Computed values

1. tetragonal KHBr2 (space group I4/mcm, No. 140): G0W0+BSE index of refraction n at a wavelength of 589 nm accounting for electron-hole attraction 1.772
2. trigonal La2Sc3LuO9 (space group P3m1, No. 156): HSE06+BSE index of refraction n at a wavelength of 589 nm accounting for electron-hole attraction 2.155
3. cubic PbMgYTaO6 (space group F-43m, No. 216): HSE06+BSE index of refraction n at a wavelength of 589 nm accounting for electron-hole attraction 2.538
4. trigonal GaScN2 (space group P-3m1, No. 164): HSE06+BSE index of refraction n at a wavelength of 589 nm accounting for electron-hole attraction 2.703
5. orthorhombic Ga2AlN3 (space group C2221, No. 20): HSE06+BSE index of refraction n at a wavelength of 589 nm accounting for electron-hole attraction 2.322
6. trigonal InSiO3 (space group P-31m, No. 162), -3% uniaxial strain along [1-100], other dimensions held: G0W0+BSE index of refraction n at a wavelength of 589 nm accounting for electron-hole attraction 1.892
7. monoclinic ZnSb2O6 (space group C2/m, No. 12), at 20 GPa: HSE06+BSE index of refraction n at a wavelength of 589 nm accounting for electron-hole attraction 2.078
8. monoclinic LiBiO2 (space group P21/m, No. 11): HSE06+BSE index of refraction n at a wavelength of 589 nm accounting for electron-hole attraction 2.405
9. paraelectric BaAl2O4, +2.4% biaxial strain in the (0001) plane: HSE06+BSE index of refraction n at a wavelength of 589 nm accounting for electron-hole attraction 1.786; vs experiment: unstrained BaAl2O4 (P63): refractive index = 1.683 (at 589 nm)
10. orthorhombic BaCa3O4 (space group Cmmm, No. 65): HSE06+BSE index of refraction n at a wavelength of 589 nm accounting for electron-hole attraction 2.015
11. tetragonal Zn2GeO4 (space group I-42d, No. 122): HSE06+BSE index of refraction n at a wavelength of 589 nm accounting for electron-hole attraction 1.938; vs experiment: Zn2GeO4 (hexagonal, R-3): refractive index = 1.769 (at 589 nm, in the basal plane)
12. monoclinic Tl2Ti2O7 (space group C2/m, No. 12), on the lattice of In2Ti2O7: HSE06+BSE index of refraction n at a wavelength of 589 nm accounting for electron-hole attraction 2.305